First-principles data

r2SCAN+rVV10 run on Au2Si in Cmc21 finished: electronic density of states near the Fermi level (within about 0.2 eV) = 0.120 states/eV per atom